low-cristobalite SiO2 (101) facet terminated by single silanols at 4.9/nm², C atom (in a molecule with no bond to the surface; bonded to 3 H and O) of intact adsorbed MeOH, areal coverage of 0.61 per square nanometer | HSE06 ΔSCF on r2SCAN+rVV10 geometries (remark: not checked against measurements) | C 1s core-level shift (CLS) with respect to carbon bonded to 3 H and one O in the free methanol molecule: 0.20 eV
hydroxylated monoclinic HfO2(-111), with 2.3 terminal OH and 2.3 bridging OH per nm², C atom (bonded to H, 2 C and Co; one of 5 alike) of intact adsorbed CoCp(CO)2, coverage 0.76 per nm² | r2SCAN ΔSCF on r2SCAN+rVV10 geometries (remark: not checked against measurements; a bond of the surface opens; less sure, as electrons probably drifted into a level that the hole pulls down) | core-level C 1s binding-energy shift (relative to C bonded to H, 2 C and Co in gaseous CoCp(CO)2): -1.11 eV | final-state (screening) part of the C 1s shift (relative to C bonded to H, 2 C and Co in gaseous CoCp(CO)2): -1.17 eV
α-Al2O3, interstitial C atom (C_{i}), charge 0, atom: C with 1 O at 1.31 Å and 2 Al at 1.91 to 1.96 Å, part of the defect | HSE06 ΔSCF on r2SCAN geometries (remark: such values missed their lab check) | C 1s core-level binding energy shift relative to substitutional C on the Al site in charge state +1: -7.24 eV
bare Ru(0001), C atom (in C2H5; bonded to 2 H and C, and to 3 Ru of the surface; one of 2 alike) of the adsorbed product of the step ZnEt* → Zn* + Et* (earlier: ZnEt2 dissociates at its bond to Et), coverage 0.99 per nm² | PBEsol ΔSCF on r2SCAN+rVV10 geometries (remark: not checked against measurements; the product may have lower forms) | C 1s core-level shift vs. C bonded to 3 H and C in gaseous DEZ (adsorbate-free surface work function added): -0.66 eV
Si(100)(2×1) with 0.5 ML OH and 0.5 ML H paired on each dimer, with OH confined to one side of the row, C atom (in C12H33HfN4; bonded to 3 H and C; C-C 1.51 Å) of reacted Hf(NEtMe)4 (turned into C12H33HfN4 (with H from the slab, on O)), areal coverage of 0.42 per square nanometer | r2SCAN ΔSCF on r2SCAN+rVV10 geometries (remark: not checked against measurements; other products may be lower) | C 1s photoelectron peak shift on the binding-energy scale, taking C bonded to 3 H and one C in vapor-phase TEMAH as zero: -0.36 eV | initial-state part of the C 1s shift (relative to C bonded to 3 H and C in gaseous Hf(NEtMe)4): 0.78 eV | final-state (screening) part of the C 1s shift (relative to C bonded to 3 H and C in gaseous Hf(NEtMe)4): -1.14 eV